{"compound": "CdMg2S5Zn2", "space_group": "R3m, #160", "method": "DFT-PBE", "hole effective mass (harmonic mean over directions) [m₀]": 0.586}
{"compound": "AlInMgO4", "space_group": "R3m, #160", "method": "DFT-PBEsol", "hole effective mass (harmonic mean over directions) [m₀]": 2.507, "polycrystalline shear modulus in the Voigt-Reuss-Hill approximation [GPa]": 67.34, "isotropic Young's modulus in the Voigt–Reuss–Hill (VRH) scheme [GPa]": 178.1, "elastic modulus C11 [GPa]": 255.5, "elastic modulus C12 [GPa]": 132.2}